First-principles data

In₅N₄P (R3m, no. 160), (112̄0) facet, 7.2 Å thick film by HSE12 -> computed band gap E_g 1.16 eV
MnPd₃PtZn₃ (Pmmm, no. 47) by r2SCAN -> computed band gap E_g 0.00 eV
Rb₂NaMnF₆, slab cut parallel to the (100) plane, approximately 12 Å thick, with Br on the outermost F sites by HSE12 -> computed band gap E_g 0.00 eV
La₂Cu₂O₅ (Pbam, no. 55) by vdW-DF3-opt1 -> computed band gap E_g 0.00 eV
Cs2CaCl2I2 (I4/mmm), (100) surface, 8.1 Å film by HSE06 -> computed band gap E_g 4.40 eV
Mo₂Si₃C₅ (Imm2, no. 44), (010) facet, 7.6 Å thick film by r2SCAN -> computed band gap E_g 0.00 eV
Ge₂Si₇C (R3m, no. 160), (112̄0) facet, 7.5 Å thick film by r2SCAN -> computed band gap E_g 0.00 eV
SrCa₂Cu₉ (C2/m, no. 12), (100) facet, 8.4 Å thick film by optB88-vdW -> computed band gap E_g 0.00 eV
Ba₂Mg₆Ge₃ (P6̄2m, no. 189) by HSE06 -> computed band gap E_g 0.00 eV
AgCu₄Al₂ (I4/mmm, no. 139), (100) facet, 4.5 Å thick film by vdW-DF2 -> computed band gap E_g 0.00 eV
Ag₂PdSn (P6̄m2, no. 187), (112̄0) facet, 4.5 Å thick film by r2SCAN+SOC -> computed band gap E_g 0.00 eV
LaIrAs2, (11-20) film, about 10 Å thick (on the ordered crystal's own axes) by HSE06 -> computed band gap E_g 0.00 eV